Calculated properties

## amorphous HfO2 with 6.7 OH per 100 Å² of surface, reaction O-H* + LaCp3 → O-La(C5H5)2* + CpH (LaCp3 = tris(cyclopentadienyl)lanthanum) at a full inhibitor layer of butanethiol (bound by BuSH + OH* → C4H9S* + H2O; 3.3 per nm²), cell footprint 1.19 nm², gas pressure set to 10 Pa
transition-state theory on ωB97M-V//r2SCAN+rVV10 results
remark: not checked against measurements; one patch of a glass that a learned potential made; the inhibitors move aside, over an unknown barrier; with estimated vibrations
log10 of net reaction events per site per second at 150 °C, disregarding competing reactions: -12.7
log10 of net reaction events per site per second at 250 °C, disregarding competing reactions: -8.6
log10 of net reaction events per site per second at 350 °C, disregarding competing reactions: -7.5

## bare (100) face of TiN, reaction WOCl4 → WOCl3* + Cl* at a full inhibitor layer of butanethiol (bound by BuSH → C4H9S* + ½ H2; 5.6 per nm²), less one molecule per cell,, cell footprint 1.78 nm², gas pressure set to 10 Pa
transition-state theory on r2SCAN+rVV10 results
remark: not checked against measurements; a product has no bond to the surface, and might desorb; other bonds change too; the adsorbed precursor is ionized, so this holds only at about one per cell; the inhibitors move aside, over an unknown barrier; the product can fall back, so it assumes a further step that takes 1 s; the reference layer relaxed to a lower form; the top may be a constrained point on the way into the layer; with estimated vibrations
log10 of net reaction events per site per second at 250 °C, disregarding competing reactions: -8.2
log10 of net reaction events per site per second at 400 °C, disregarding competing reactions: -9.5
log10 of net reaction events per site per second at 550 °C, disregarding competing reactions: -10.4

## amorphous SiO2 with 4.1 OH per nm², reaction [C8H17O3P]H* + Ru(EtCp)2 → [C8H17O3P]Ru(EtCp)* + EtCpH (Ru(EtCp)2 = bis(ethylcyclopentadienyl)ruthenium) at a full inhibitor layer of octylphosphonic acid (bound by OctPO3H2 + OH* → PC8H18O3* + H2O; 4.1 per nm²), 1.45 nm² cell, gas at 10 Pa
transition-state theory on HSE06-D3(BJ)//r2SCAN+rVV10 results
remark: not checked against measurements; from a constrained structure, not a true saddle; one patch of a glass that a learned potential made; the final products' energy is unknown; the slab has a lower form; with estimated vibrations
log10 of net reaction events per site per second at 150 °C, disregarding competing reactions: -68.1
log10 of net reaction events per site per second at 250 °C, disregarding competing reactions: -55.7
log10 of net reaction events per site per second at 350 °C, disregarding competing reactions: -47.3